6H-SiC (No. 186), point defect N_C (site 2 of 3), on 1 of 24 sublattice sites by HSE -> calculated largest energy gap near the Fermi level 2.085 eV, calculated HOMO-LUMO gap 0.000 eV [experimental value: undoped SiC (6H, P63mc): band gap = 3.0 eV (300 K)]